Q: What does PBE0-D3(BJ)//ωB97X-D3(BJ) give for the gas-phase ion-pair formation e⁻ + AlMe3(thf) → AlMe3⁻ + THF⁺ + e⁻ (thf: tetrahydrofuran) (remark: not checked against measurements)?
A: The minimum energy thermochemically required for the reaction at 0 K is 9.98 eV.

Task: estimate the ωB97M-V//ωB97X-D3(BJ) result for the gas-phase dissociative electron attachment e⁻ + Nb(NtBu)Br2 → Nb(NtBu)Br + Br⁻ (remark: not checked against measurements).
Answer: minimum energy thermochemically required for the reaction at 0 K 1.00 eV

Q: What does ωB97M-V//ωB97X-D3(BJ) give for dissociative electron capture by gaseous SiH(SH) to form the SiH⁻ anion and neutral SH (remark: not checked against measurements)?
A: The minimum energy thermochemically required for the reaction at 0 K is 2.74 eV.

Task: estimate the ωB97M-V//ωB97X-D3(BJ) result for the gas-phase dissociative electron attachment e⁻ + CH2(SiMe3)2 → (CH3)3SiCH2Si(CH2)(CH3)2⁻ + H (parent molecule: bis(trimethylsilyl)methane) (remark: not checked against measurements).
Answer: minimum energy thermochemically required for the reaction at 0 K 3.22 eV